Calculated properties

compound & symmetry & system & method & density of states within about 0.2 eV of the Fermi energy [states/eV per atom] \\
\hline
Pb2Ge3C & P3m1 & on the lattice of Sn2Ge3C & HSE06 & 0.107 \\
Ti₂PtAl₃ & #166 & - & WC & 0.964 \\